First-principles data

* SnSi₃Ge₃C (space group Cm): optB86b-vdW (remark: doubtful: it includes the strain energy of another functional's geometry) energy of mixing from SnSi6C and SnGe6C in the Cm structure 29.81 meV/atom